Au5Sc4La (P4/mmm, #123) / r²SCAN / elastic stiffness constant C11: 138 GPa / elastic stiffness constant C12: 86.1 GPa / elastic stiffness constant C13: 86.3 GPa / elastic stiffness constant C33: 160 GPa / elastic stiffness constant C44: 41.5 GPa / elastic stiffness constant C66: 48.9 GPa
Ta2BaN4 (Cc, #9) / r²SCAN / elastic stiffness constant C11: 80.0 GPa / elastic stiffness constant C12: 35.6 GPa / elastic stiffness constant C13: 51.9 GPa / elastic stiffness constant C22: 45.3 GPa / elastic stiffness constant C23: 17.3 GPa / elastic stiffness constant C33: 58.5 GPa
La2Rh3AgAs4 (P-4m2) / r²SCAN / elastic stiffness constant C11: 184 GPa / elastic stiffness constant C12: 88.1 GPa / elastic stiffness constant C13: 101 GPa / elastic stiffness constant C33: 184 GPa / elastic stiffness constant C44: 55.3 GPa / elastic stiffness constant C66: 35.9 GPa
stoiberite (V2Cu5O10) / r²SCAN / elastic stiffness constant C44: 29.7 GPa / elastic stiffness constant C55: 41.0 GPa / elastic stiffness constant C66: 39.6 GPa / elastic stiffness constant C15: 6.6 GPa / elastic stiffness constant C25: 1.4 GPa / elastic stiffness constant C35: 11.9 GPa
GaYSr2S5 (Cmc21, #36) / r²SCAN / elastic stiffness constant C11: 119 GPa / elastic stiffness constant C12: 28.3 GPa / elastic stiffness constant C13: 29.4 GPa / elastic stiffness constant C22: 64.4 GPa / elastic stiffness constant C23: 39.9 GPa / elastic stiffness constant C33: 68.1 GPa
Co2NaAs3O10 (P-1, #2) / r2SCAN+U / elastic stiffness constant C24: 12.1 GPa / elastic stiffness constant C25: 15.1 GPa / elastic stiffness constant C26: -6.1 GPa / elastic stiffness constant C34: 8.2 GPa / elastic stiffness constant C35: 19.6 GPa / elastic stiffness constant C36: 0.9 GPa
AuPtMg2La (I4mm, #107) / r²SCAN / elastic stiffness constant C11: 102 GPa / elastic stiffness constant C12: 68.1 GPa / elastic stiffness constant C13: 65.4 GPa / elastic stiffness constant C33: 125 GPa / elastic stiffness constant C44: 22.2 GPa / elastic stiffness constant C66: 27.5 GPa
InCu2Y2 (Cmmm, #65) / r²SCAN / elastic stiffness constant C11: 98.5 GPa / elastic stiffness constant C12: 65.2 GPa / elastic stiffness constant C13: 74.1 GPa / elastic stiffness constant C22: 135 GPa / elastic stiffness constant C23: 38.5 GPa / elastic stiffness constant C33: 94.3 GPa